Calculated properties

At the r2SCAN level, bismuth on the silver site (BiAg) in Ti2Ag (space group I4/mmm) (1 out of 9) shows a substitution energy of 0.10 eV.
According to r2SCAN, Sc substituting for Hf in HfNi2Cu (space group I4/mmm) (1 in 8) has a lattice constant a of 3.789 Å, a lattice constant c of 7.249 Å, a mean distance from the doped site to its 12 nearest neighbours of 2.643 Å and a change in volume per atom of -0.179 %.
According to HSE06, BaCaO2 (space group P4/mmm) has a computed band gap of 3.49 eV.
According to PBEsol, In4P3Sb (space group R3m) has a shear modulus (Hill average) of 26.35 GPa, a Young's modulus (Hill average) of 68.68 GPa, an elastic constant C11 of 97.52 GPa, an elastic constant C12 of 41.66 GPa, an elastic constant C13 of 33.94 GPa and an elastic constant C33 of 109.5 GPa.
At the HSE06 level, RhAuIn4(101) (space group P4/mmm) (11.1 Å thin film) shows a work function of 4.00 eV.
According to r2SCAN, hydrogen on the oxygen site (HO) (site 1 of 6) in TaNbO5 (space group C2) (1 out of 20) (remark: doubtful: the result may have an error that comes from the set-up or the analysis) has a largest spin moment on one atom of 0.360 μB.
At the r2SCAN level, a neutral calcium antisite on the nickel site (CaNi) in CaNi4Al8 (space group C2/m) (cell size N_atoms = 26) shows a density of states within about 0.4 eV of the Fermi level of 0.316 states/eV per atom.
According to PBEsol, platinum on the cobalt site (PtCo) in HfCo2Al5 (space group I4/mmm) (1 out of 8) has a substitution energy of -0.77 eV.
According to PBEsol, Pb7S3Se4 (space group C2/m) (remark: without LO-TO splitting) has a highest zone-center phonon of 209 cm-1.
At the HISS level, Ca substituting for In in rock-salt InSe (space group Fm-3m) (1 in 16) shows a density of states within about 0.4 eV of the Fermi level of 0.356 states/eV per atom.
According to rVV10, iodine on the tellurium site (ITe) (site 1 of 4) in WTiMo2Te8 (space group P-6m2) (1 out of 24) has a density of states within about 0.4 eV of the Fermi level of 0.425 states/eV per atom.
According to r²SCAN+SOC, a neutral C interstitial in Si6CGe5 (space group Pm) (24-atom cell) (remark: doubtful: the average over energy may be far from the value at the Fermi level itself, and can even change the other way) has a density of states within about 0.4 eV of the Fermi level of 0.085 states/eV per atom.
At the PBEsol level, antimony on the tellurium site (SbTe) in Cu2ZnSiSe2Te2 (space group C2) (1 out of 12) shows a substitution energy of 0.88 eV.
At the HSE12s level, Fe2CoPd3 (space group P4/mmm) shows a density of states within about 0.2 eV of the Fermi level of 0.305 states/eV per atom, a spin polarisation near the Fermi level of -39.36 % and a largest spin moment on one atom of 3.599 μB.
According to MN15-L, TaTcIrAl (space group F-43m) has a density of states within about 0.4 eV of the Fermi level of 0.057 states/eV per atom.
According to HISS, magnesium on the indium site (MgIn) (site 2 of 2) in In3BiTe4 (space group Pmmn) (1 out of 12) has a density of states within about 0.4 eV of the Fermi level of 0.354 states/eV per atom.